Calculations on a Ge atom (bonded to 3 Ge at 2.55 to 2.64 Å; 0.0 Å from the defect's centre; 0.3 Å into the amorphous GeO2 from the interface) at a Ge dangling bond (backed by three Ge) (charge -1; 0.3 Å into the amorphous GeO2 from the interface) in a stack of Ge(001) with an overlayer of GeO₂ (model 2) with HSE06 ΔSCF (remark: atoms' shifts narrowly missed their lab check; one small model of the interface) yield a core-level Ge 2p binding-energy shift (relative to the same atom without the defect) of -1.02 eV.
Calculations on Ir on a lattice site (Ir_Ge) in germanium (at the measured lattice, charge -1, atom: Ge with 1 Ir at 2.37 Å and 3 Ge at 2.43 Å, 2.4 Å from the defect) with r²SCAN ΔSCF (remark: such values missed their lab check; the ground state's spin is unsure; one k-point can split like atoms by about 0.3 eV) yield a core-level Ge 2p binding-energy shift (relative to the perfect crystal) of -0.83 eV, an initial-state part of the Ge 2p shift (relative to the perfect crystal) of -0.78 eV and a final-state (screening) part of the Ge 2p shift (relative to the perfect crystal) of -0.05 eV.
Calculations on a Ge atom (bonded to 3 Si at 2.40 to 2.69 Å and 1 Ge at 2.45 Å; 3.5 Å from the defect's centre; 4.7 Å into the Si0.5Ge0.5 from the interface) at a Ge vacancy (charge -2; 2.1 Å into the Si0.5Ge0.5 from the interface) in a stack of pseudomorphic Si₀.₅Ge₀.₅/Si(001) with PBEsol ΔSCF on HSE06 geometries (remark: atoms' shifts narrowly missed their lab check; one small model of the interface) yield a core-level Ge 2p binding-energy shift (relative to the mean line inside the Si0.5Ge0.5 without the defect) of -0.77 eV, an initial-state part of the Ge 2p shift (relative to the mean line inside the Si0.5Ge0.5 without the defect) of -0.69 eV and a final-state (screening) part of the Ge 2p shift (relative to the mean line inside the Si0.5Ge0.5 without the defect) of -0.08 eV.